Simulation summary

At the DFT (r2SCAN) level, Sr4IrIn (C2/c, no. 15) shows a Vzz at the In nucleus of -6.86 ×10²¹ V/m², an EFG asymmetry (In) of 0.76, a magnitude of CQ(In) of 128 MHz and a highest In NQR frequency of 20.3 MHz.
According to r²SCAN with spin–orbit coupling, Rb2NaCrCl6 (Fm-3m) has an orbital contribution to the Cr magnetic moment with spins oriented along the c axis of -0.018 μ_B and an orbital moment of Cr for a-axis magnetisation of -0.018 μ_B.